DFT results

Crystal	Space group	System	Functional	Result
rock-salt YN	Fm$\bar{3}$m	[001], [110] shear strain component = +2.4%	r²SCAN	energy relative to the unstrained cell 3.468 meV/atom; shear stress 3.156 GPa
YP$_{5}$	P2$_{1}$/m	-0.8% [010] uniaxial strain	r2SCAN+D3(BJ)-ATM	energy relative to the unstrained cell 0.655 meV/atom; uniaxial stress, positive in tension -1.298 GPa
BaAl2O4	Ama2	+2% biaxial strain in the (001) plane, other dimensions held	rigid-ion Morse (force field)	energy relative to the unstrained cell 7.466 meV/atom; mean in-plane stress, positive in tension 3.930 GPa
B$_{3}$N$_{2}$P	I$\bar{4}$m2	+4.5% [100] uniaxial strain	GGA-PBEsol	energy relative to the unstrained cell 24.72 meV/atom; uniaxial stress, positive in tension 22.49 GPa
InAl5N4As2	R3	+2.4% biaxial strain in the (0001) plane, other dimensions held	GGA-PBEsol	energy relative to the unstrained cell 15.03 meV/atom; mean in-plane stress, positive in tension 6.035 GPa
ordered CuIn$_{0.5}$Ga$_{0.5}$S$_{2}$	I$\bar{4}$	-0.75% [110] uniaxial strain	PET-OMAD-S (machine-learned potential)	energy relative to the unstrained cell 0.274 meV/atom; uniaxial stress, positive in tension -0.587 GPa
α-Sn	Fd-3m	+1.2% biaxial strain in the (001) plane	HSE	energy relative to the unstrained cell 1.977 meV/atom; mean in-plane stress, positive in tension 0.804 GPa
ordered Cd$_{0.25}$Zn$_{0.75}$Se$_{0.75}$Te$_{0.25}$	Pmm2	-1.2% [010] uniaxial strain	GGA-PBEsol	energy relative to the unstrained cell 0.753 meV/atom; uniaxial stress, positive in tension -0.804 GPa
Ca3ZnO4	Cmmm	-2.4% uniaxial strain along [001]	MACE-MPA-0 (machine-learned potential)	energy relative to the unstrained cell 3.449 meV/atom; uniaxial stress, positive in tension -3.683 GPa
MgY$_{3}$N	Pm$\bar{3}$m	+3% biaxial strain parallel to (001)	WC	energy relative to the unstrained cell 16.74 meV/atom; mean in-plane stress, positive in tension 3.718 GPa
Sr$_{3}$Ga$_{3}$Ge$_{2}$SbO$_{14}$	P321	+1.5% biaxial strain parallel to (0001)	GGA-PBEsol	energy relative to the unstrained cell 2.951 meV/atom; mean in-plane stress, positive in tension 2.287 GPa
TaP	I4$_{1}$md	(001) biaxial strain, ε$_{∥}$ = +1.6%, ε$_{⊥}$ = 0	GGA-PBEsol	energy relative to the unstrained cell 12.93 meV/atom; mean in-plane stress, positive in tension 8.224 GPa
ordered Mg$_{0.5}$Zn$_{0.5}$Se	R$\bar{3}$m	-2.4% biaxial strain parallel to (10$\bar{1}$0)	GGA-PBEsol	energy relative to the unstrained cell 10.62 meV/atom; mean in-plane stress, positive in tension -3.603 GPa
ordered Mg$_{0.75}$Zn$_{0.25}$O	Pmmm	-2.4% biaxial strain parallel to (001)	GGA-PBEsol	energy relative to the unstrained cell 13.29 meV/atom; mean in-plane stress, positive in tension -9.449 GPa
rhombohedral Sb	-	-0.5% biaxial strain parallel to (11$\bar{2}$0)	r²SCAN	energy relative to the unstrained cell 0.355 meV/atom; mean in-plane stress, positive in tension -0.368 GPa
YClBr2	C2/m	+1.5% biaxial strain in the (001) plane	DFT-LDA	energy relative to the unstrained cell 1.548 meV/atom; mean in-plane stress, positive in tension 0.518 GPa
Ga4Sb3P	P-43m	-4.5% uniaxial strain along [111]	CHGNet 0.3.0 (machine-learned potential)	energy relative to the unstrained cell 5.880 meV/atom; uniaxial stress, positive in tension -1.550 GPa
In$_{2}$Al$_{2}$N$_{3}$Sb	Pm	(100) biaxial strain, ε$_{∥}$ = +3%, ε$_{⊥}$ = 0	PET-OMat-S (machine-learned potential)	energy relative to the unstrained cell 19.61 meV/atom; mean in-plane stress, positive in tension 5.778 GPa
Sc4InAl	P-6m2	+4.5% shear strain between [0001] and [1-100]	PET-MAD-S 1.6 (machine-learned potential)	energy relative to the unstrained cell 5.654 meV/atom; shear stress 1.845 GPa
GaB2N2P	I-4m2	-1% biaxial strain in the (110) plane	r²SCAN	energy relative to the unstrained cell 2.885 meV/atom; mean in-plane stress, positive in tension -4.619 GPa
Cs$_{2}$HgClBr$_{3}$	Immm	-1% biaxial strain parallel to (100)	r2SCAN+rVV10+SOC	energy relative to the unstrained cell 0.935 meV/atom; mean in-plane stress, positive in tension -0.409 GPa
delafossite CuGaO$_{2}$	R$\bar{3}$m	+1% biaxial strain parallel to (10$\bar{1}$0)	DFT-LDA	energy relative to the unstrained cell 2.718 meV/atom; mean in-plane stress, positive in tension 4.204 GPa
In$_{2}$Si$_{2}$S$_{3}$O$_{3}$	P1	+1% [001] uniaxial strain	GGA-PBEsol	energy relative to the unstrained cell 0.449 meV/atom; uniaxial stress, positive in tension 0.845 GPa
ordered YOBr$_{0.5}$I$_{0.5}$	P4mm	[110], [001] shear strain component = +2.25%	DFT-LDA	energy relative to the unstrained cell 0.564 meV/atom; shear stress 0.390 GPa
ordered Zn$_{0.5}$Hg$_{0.5}$Se$_{0.25}$Te$_{0.75}$	P3m1	-1.6% biaxial strain parallel to (10$\bar{1}$0)	Stillinger-Weber (force field)	energy relative to the unstrained cell 3.571 meV/atom; mean in-plane stress, positive in tension -1.209 GPa
alpha-SnS	Pnma	+2% biaxial strain parallel to (100)	DFT-LDA	energy relative to the unstrained cell 5.100 meV/atom; mean in-plane stress, positive in tension 1.680 GPa
Hf2N2S	Immm	-3.6% uniaxial strain along [010], other dimensions held	PET-OMat-S (machine-learned potential)	energy relative to the unstrained cell 18.38 meV/atom; uniaxial stress, positive in tension -10.16 GPa
WO3	P4/nmm	+3% shear strain between [001] and [110]	vdW-DF3-opt1	energy relative to the unstrained cell 2.323 meV/atom; shear stress 1.761 GPa
ordered Mg$_{0.5}$Zn$_{0.5}$O	R3m	+3.6% biaxial strain parallel to (10$\bar{1}$0)	GGA-PBEsol	energy relative to the unstrained cell 16.37 meV/atom; mean in-plane stress, positive in tension 6.379 GPa
Rb2TeO3	P321	-0.75% biaxial strain in the (0001) plane	r2SCAN+SOC	energy relative to the unstrained cell 0.467 meV/atom; mean in-plane stress, positive in tension -0.442 GPa
HfW$_{2}$O$_{8}$	P$\bar{3}$m1	(0001) biaxial strain, ε$_{∥}$ = +1.6%, ε$_{⊥}$ = 0	r2SCAN+D3(BJ)-ATM+SOC	energy relative to the unstrained cell 4.772 meV/atom; mean in-plane stress, positive in tension 2.896 GPa
Al$_{3}$PAsSb	Cm	[010], [001] shear strain component = +4.5%	r²SCAN	energy relative to the unstrained cell 6.800 meV/atom; shear stress 2.006 GPa